DFT results

O hopping along NH(for O)-Si⁴⁺-CH2(for O) in amorphous SiO2, model A (around 116: Si-O-Si 154° and 141°)
functional: HSE
energy difference for the hop (final minus initial): -1.86 eV
activation barrier E_a for the diffusion jump: 2.96 eV

Σ3(111) boundary in iridium containing an interstitial carbon impurity at site 1
functional: PET-MAD (a learned potential)
segregation energy per defect: -0.0297 eV
grain-boundary energy γ_GB: -0.0138 J/m^2
GB excess volume: 0.883 Å

oxygen on Ru(0001), after 30 L of O2 at 400 K
functional: kinetic Monte Carlo on r²SCAN (VASP)
oxygen coverage: 0.46 ML

Σ3(111) grain boundary in Co with substitutional N at the tight site (4-fold supercell)
functional: LDA (SIESTA, relaxed, single-ζ)
specific GB resistivity γ: 0.6408 fΩ m²

Sb_Si defect coordinated to 1 Ge and 3 Si at site 1 in plane 4 of Si0.5Ge0.5/a-Ti0.33(Si,Ge)0.67 junction sample 4
functional: PET-MAD (a learned potential, unrelaxed)
segregation energy ΔE_seg vs. bulk: -0.0116 eV

a (10-11) grain boundary in Ru with F for its roomy atom
functional: LDA (CP2K, on a learned potential's structure)
specific GB resistivity γ: 1.037 fΩ m²

(11-24) grain boundary in ruthenium with sulfur occupying interstice 1 and replacing the host atoms at the spacious and compressed sites
functional: PET-MAD (a learned potential)
segregation energy per defect: -1.13 eV
grain-boundary energy γ_GB: 0.0218 J/m^2
GB excess volume: 1.75 Å

B dopant occupying void site 3, surrounded by 3 Ti, 4 Ge and 1 Si atoms, in the film of amorphous-Ti0.50(Si,Ge)0.50-on-Si0.5Ge0.5 contact sample 16
functional: r²SCAN (our DFT code, unrelaxed)
segregation energy ΔE_seg vs. bulk: -0.306 eV
change in electron Schottky barrier height: -0.106 eV

Pd diffusion along Si⁴⁺–O–Si⁴⁺ in a-SiO2 (model A, crossing 5, ∠Si–O–Si = 125°)
functional: PET-MAD (a learned potential)
energy difference for the hop (final minus initial): 0.484 eV
activation barrier E_a for the diffusion jump: 0.484 eV

pathway for CBrI insertion into the H3C-SnH3 bond
functional: CCSD(T) at the basis limit
energy of the insertion transition state relative to the free reactants: 31.44 kJ/mol
reaction energy E_rxn: -305.23 kJ/mol
ΔE_ST of the inserting species: 58.17 kJ/mol

a (20-21) grain boundary in Ru with O in hole 1 and O in hole 3 and O for its tight atom
functional: PET-MAD (a learned potential)
segregation energy per defect: -1.37 eV
grain-boundary energy γ_GB: -1.92 J/m^2
GB excess volume: 1.18 Å

P for Si in plane 3 (site 1, with 4 Si as neighbours) at a contact of amorphous Ti0.33Si0.67 on Si, sample 4
functional: HSE06 + spin-orbit coupling
segregation energy ΔE_seg vs. bulk: -0.826 eV
change in electron Schottky barrier height: -0.805 eV

S for Si in plane 1 (site 6, with 4 Ti and 3 Si as neighbours) at a contact of amorphous Ti0.50Si0.50 on Si, wide sample 1
functional: a tunnelling model on r²SCAN (VASP, unrelaxed)
log₁₀(ρ_c in Ω·cm²): -9.39

O on the Au(111)-supported Re monolayer with an interlayer of Pt (slab strained by +2%)
functional: the mean of r²SCAN and BEEF-vdW
E_ad of O at 1/4 ML coverage: -4.22 eV
energy of adsorption of additional oxygen from 1/4 up to 1/2 monolayer coverage: -4.30 eV
incremental adsorption energy of O from 1/2 to 1 ML coverage: -2.07 eV
out-of-plane O vibration frequency at 1/4 monolayer: 373 cm⁻¹
energy of surface–subsurface layer interchange in the presence of chemisorbed O: 0.87 eV/atom

O on Be(0001) under -1.5% strain
functional: PET-MAD (a learned potential)
E_ad of O at 1/4 ML coverage: -4.41 eV
energy of adsorption of additional oxygen from 1/4 up to 1/2 monolayer coverage: -4.24 eV
incremental adsorption energy of O from 1/2 to 1 ML coverage: -2.25 eV
out-of-plane O vibration frequency at 1/4 monolayer: 502 cm⁻¹

(20-21) GB in Ru with C occupying interstitial site 1 and S substituting for Ru at the expanded site
functional: r²SCAN
segregation energy per defect: -1.17 eV
grain-boundary energy γ_GB: -0.548 J/m^2
GB excess volume: 1.03 Å
specific GB resistivity γ: 0.9584 fΩ m²